Within r2SCAN meta-GGA, LaRuRhB2 in #22 is found to have a magnetization M of 0.00 μB per atom. Within SCAN, Ba2LaGaSe5 in #46 is found to have a magnetization M of 0.00 μB per atom. RhVO4 in Cc was studied in r2SCAN+U, where its magnetization M equals 0.00 μB per atom. Within r2SCAN+rVV10, tetrarooseveltite (BiAsO4) is found to have a magnetization M of 0.00 μB per atom. Ge3As4 in #215 was studied in r2SCAN meta-GGA, where its magnetization M equals 0.00 μB per atom. Rb4NbInP4 in #23 was studied in r2SCAN meta-GGA, where its magnetization M equals 0.00 μB per atom. Ba2Hf2Si3O12 in #19 was studied in r2SCAN meta-GGA, where its magnetization M equals 0.00 μB per atom. CaPb5 in #65 was studied in r2SCAN meta-GGA, where its magnetization M equals 0.00 μB per atom. GaAlSe2Br2 in #6 was studied in r2SCAN meta-GGA, where its magnetization M equals 0.00 μB per atom. Within r2SCAN+U, Pr8Ni4O17 in C2 (remark: 4f moments left out; the magnetic order is undecided) is found to have a magnetization M of 0.21 μB per atom. Within r2SCANh, KBiTa4O4F16 in Pnn2 is found to have a magnetization M of 0.00 μB per atom. Within r2SCAN meta-GGA, Sr4TiNb3O12 in #123 is found to have a magnetization M of 0.00 μB per atom. Al7Te10 in R32 was studied in r2SCAN+rVV10, where its magnetization M equals 0.00 μB per atom. Within r2SCAN meta-GGA, Ba3MgNb2O9 in P-3m1 is found to have a magnetization M of 0.00 μB per atom. BeSiN2 in #160 was studied in r2SCAN meta-GGA, where its magnetization M equals 0.00 μB per atom. Ag2ZnI4 in #82 was studied in r2SCAN+rVV10, where its magnetization M equals 0.00 μB per atom.